Simulation summary

| Compound | Space group | System | Method | Remark | E_b of the most stable configuration found (E_b > 0 for attraction) [eV] |
|---|---|---|---|---|---|
| Cu | Fm-3m | Mg-B pair (Mg on Cu's site and interstitial B), 108-site supercell | PBEsol on rescaled r2SCAN geometries | not checked against measurements; the lone B has another site of nearly the same energy | 0.186 |